Simulation summary

| Formula | Space group | Case | Functional | Longest distance from Cd to its first shell of neighbours [Å] | Strain normal to the (001) plane [%] |
|---|---|---|---|---|---|
| Cu4ZnCdAl2Te8 | Amm2 | ε_biax = -0.5% in the (001) plane | DFT-r2SCAN | 2.791 | 0.677 |